Relaxed structures from a DFT study of B on C's site next to a vacancy of C in C (Fd-3m)

They can include metastable forms and reference structures, such as a clean host or a free molecule. Learned potentials proposed many of the starting structures, and made any amorphous part.

A periodic cell (BC214, charge -3), relaxed in HSE06:
215
Lattice="0 0 10.6793 0 -10.6793 0 10.6793 0 0" pbc="T T T"
C 0.447 -10.234 0.445
C 2.229 -8.452 0.447
C 9.332 -8.461 0.437
C 0.439 -6.676 0.442
C 7.524 -6.715 0.405
C 2.212 -4.883 0.447
C 5.779 -4.908 0.437
C 9.34 -4.899 0.436
C 0.447 -3.114 0.445
C 4.006 -3.114 0.445
C 7.563 -3.122 0.442
C 2.234 -1.326 0.449
C 5.788 -1.332 0.447
C 9.356 -1.348 0.447
C 7.568 -10.255 0.463
C 4.029 -10.211 0.503
C 3.984 -6.672 0.463
C 6.691 -9.453 1.35
C 10.23 -9.347 1.332
C 1.331 -7.565 1.333
C 8.422 -7.586 1.312
C 4.787 -7.549 1.349
C 3.094 -5.768 1.328
C 6.654 -5.817 1.312
C 10.224 -5.791 1.329
C 1.327 -4.001 1.333
C 4.892 -4.01 1.332
C 8.448 -4.016 1.329
C 3.117 -2.225 1.339
C 6.675 -2.23 1.333
C 10.239 -2.233 1.333
C 8.472 -0.466 1.328
C 1.335 -0.444 1.339
C 3.107 -9.346 1.357
C 4.894 -0.453 1.357
C 5.804 -10.255 2.226
C 2.217 -10.231 2.234
C 9.344 -10.242 2.222
C 0.439 -8.457 2.222
C 7.524 -8.494 2.183
C 3.984 -8.436 2.226
C 2.215 -6.673 2.226
C 5.746 -6.716 2.183
C 9.324 -6.689 2.209
C 0.437 -4.898 2.221
C 3.997 -4.896 2.222
C 7.55 -4.915 2.209
C 2.222 -3.115 2.225
C 5.783 -3.122 2.222
C 9.341 -3.124 2.221
C 0.445 -1.338 2.225
C 4.009 -1.343 2.234
C 7.567 -1.345 2.226
C 1.327 -9.346 3.121
C 4.894 -9.345 3.102
C 8.449 -9.349 3.107
C 3.094 -7.571 3.13
C 6.654 -7.586 3.081
C 10.224 -7.57 3.107
C 1.327 -5.786 3.112
C 4.891 -5.791 3.107
C 8.443 -5.797 3.101
C 3.113 -4.005 3.115
C 6.67 -4.016 3.107
C 10.229 -4.01 3.111
C 1.335 -2.225 3.116
C 4.894 -2.233 3.121
C 8.453 -2.233 3.112
C 6.669 -0.466 3.13
C 3.115 -0.446 3.119
C 10.235 -0.448 3.115
C 0.443 -10.236 4.008
C 4.008 -10.232 4.002
C 7.563 -10.242 4.003
C 2.212 -8.452 4.015
C 5.779 -8.461 3.99
C 9.34 -8.463 3.999
C 0.437 -6.677 4
C 3.997 -6.677 4.003
C 7.55 -6.689 3.983
C 2.221 -4.896 4.003
C 5.777 -4.9 3.999
C 9.337 -4.902 3.996
C 0.443 -3.117 4.003
C 4.004 -3.117 4.008
C 7.562 -3.124 4
C 2.226 -1.334 4.008
C 5.788 -1.348 4.015
C 9.344 -1.339 4.003
C 3.115 -9.343 4.897
C 6.673 -9.347 4.888
C 10.235 -9.346 4.894
C 1.327 -7.566 4.897
C 4.892 -7.567 4.888
C 8.448 -7.57 4.882
C 3.113 -5.784 4.893
C 6.67 -5.791 4.882
C 10.229 -5.788 4.888
C 1.334 -4.005 4.894
C 4.894 -4.004 4.894
C 8.452 -4.01 4.888
C 3.117 -2.223 4.899
C 6.674 -2.233 4.897
C 10.235 -2.226 4.894
C 1.338 -0.444 4.899
C 4.897 -0.446 4.897
C 8.456 -0.448 4.893
C 2.231 -10.231 5.791
C 5.787 -10.234 5.785
C 9.349 -10.236 5.781
C 0.447 -8.454 5.785
C 4.006 -8.453 5.785
C 7.563 -8.457 5.777
C 2.222 -6.673 5.783
C 5.783 -6.676 5.777
C 9.341 -6.677 5.775
C 0.443 -4.895 5.781
C 4.004 -4.891 5.781
C 7.562 -4.898 5.775
C 2.226 -3.112 5.786
C 5.786 -3.114 5.785
C 9.344 -3.117 5.781
C 0.448 -1.334 5.786
C 4.008 -1.33 5.791
C 7.567 -1.338 5.783
C 1.342 -9.34 6.68
C 4.9 -9.339 6.679
C 8.463 -9.346 6.665
C 3.117 -7.559 6.674
C 6.675 -7.565 6.669
C 10.239 -7.566 6.665
C 1.335 -5.782 6.673
C 4.894 -5.777 6.665
C 8.453 -5.786 6.665
C 3.117 -4 6.676
C 6.674 -4.001 6.665
C 10.235 -4.005 6.672
C 1.34 -2.221 6.678
C 4.9 -2.219 6.68
C 8.457 -2.225 6.673
C 3.124 -0.436 6.687
C 6.681 -0.444 6.674
C 10.24 -0.444 6.676
C 9.356 -8.452 7.55
C 5.788 -4.883 7.55
C 0.453 -10.231 7.569
C 4.02 -10.22 7.584
C 7.575 -10.231 7.555
C 5.788 -8.452 7.567
C 2.234 -8.449 7.572
C 0.445 -6.673 7.56
C 4.009 -6.664 7.555
C 7.567 -6.673 7.553
C 2.226 -4.89 7.564
C 9.344 -4.896 7.559
C 0.448 -3.112 7.564
C 4.008 -3.107 7.569
C 7.566 -3.115 7.56
C 2.233 -1.327 7.571
C 5.791 -1.326 7.572
C 9.35 -1.334 7.564
C 6.699 -9.346 8.445
C 8.472 -7.571 8.432
C 4.894 -7.541 8.446
C 6.669 -5.768 8.432
C 3.142 -9.32 8.48
C 10.238 -9.343 8.453
C 1.335 -7.559 8.455
C 3.115 -5.78 8.453
C 10.235 -5.784 8.451
C 1.338 -4 8.455
C 4.897 -4.002 8.453
C 8.456 -4.005 8.451
C 3.124 -2.212 8.462
C 6.681 -2.225 8.455
C 10.24 -2.223 8.455
C 1.349 -0.436 8.462
C 4.92 -0.418 8.48
C 8.46 -0.446 8.453
C 9.343 -10.232 9.346
C 0.447 -8.453 9.344
C 7.568 -8.436 9.323
C 2.217 -6.664 9.347
C 5.804 -6.672 9.323
C 9.344 -6.677 9.335
C 0.443 -4.891 9.342
C 4.008 -4.897 9.346
C 7.563 -4.896 9.336
C 2.231 -3.107 9.346
C 5.787 -3.114 9.344
C 9.349 -3.117 9.342
C 0.453 -1.33 9.346
C 7.575 -1.343 9.347
C 2.246 -10.22 9.358
C 5.844 -10.211 9.367
C 4.029 -8.395 9.367
C 4.02 -1.314 9.358
C 6.691 -7.549 10.125
C 1.341 -9.339 10.238
C 8.443 -9.345 10.233
C 10.23 -7.567 10.23
C 3.107 -7.541 10.232
C 1.327 -5.777 10.232
C 4.894 -5.797 10.233
C 8.449 -5.791 10.229
C 3.115 -4.002 10.235
C 6.673 -4.01 10.23
C 10.235 -4.004 10.232
C 1.342 -2.219 10.238
C 4.9 -2.219 10.238
C 8.462 -2.233 10.232
C 6.699 -0.453 10.232
C 10.238 -0.446 10.235
C 3.142 -0.418 10.258
B 5.033 -9.207 10.371
